Calculated properties

ordered HgS0.5Te0.5 in Pmc2_1, on the lattice of Pb2STe by PBE0-1/3 => calculated smallest valence-to-conduction band gap at the same k-point 1.574 eV
C14H14Cl2N2OZn in P-1 by rMS-RPBEl => calculated smallest valence-to-conduction band gap at the same k-point 2.205 eV